First-principles data

- TiFe3Co2 in Cmmm, -2% biaxial strain in the (010) plane: EAM (force field) mean atomic volume 11.9 A^3/atom
- orthorhombic Co3NiSi8 in Cmmm, P = 15 GPa: PBEsol mean atomic volume 11.7 A^3/atom
- monoclinic WMo2VS8 in Pm: PBE+D3(BJ) mean atomic volume 17.1 A^3/atom
- trigonal SnPtS2Se2 in P3m1: rev-vdW-DF2 mean atomic volume 22.0 A^3/atom
- hexagonal Ni6CSi2 in P-62m: PBEsol mean atomic volume 9.9 A^3/atom